Simulation summary

We ran r²SCAN on RhPd5Zn6 (Cmmm) and found that its average volume per atom is 13.8 Å³ per atom.
We ran r2SCAN+U on SrCrF5 (No. 15) and found that its modulus of elasticity in shear is 26.7 GPa, its modulus of elasticity in tension is 71.1 GPa, its Poisson's ratio σ is 0.33, its ρ is 3.55 g cm⁻³, its bulk modulus −V(∂P/∂V) is 69.1 GPa and its universal anisotropy is 8.6.
When MnUO4 (No. 65) is calculated with r2SCAN+U, the electron density-of-states effective mass is 7.0 m_0, the conduction band effective density of states Nc at 300 K is 4.7e+20 per cm³, the energy separation to the next conduction band of the same spin is 0.00 eV, the energy offset to the CBM of the other spin channel is 0.10 eV, the hole eff. mass is 1.3 m_0 and the effective hole mass for density of states calculations is 1.7 m_0.
When C12H8Cl3NO2S (P-1) is calculated with r²SCAN, the r2SCAN gap without SOC is 3.96 eV.